With r2SCAN, we obtain for Y₂Ag (space group P6̄2m, hexagonal) (at a pressure of 4 GPa) an electronic density of states near the Fermi level (within about 0.2 eV) of 0.607 states/eV per atom.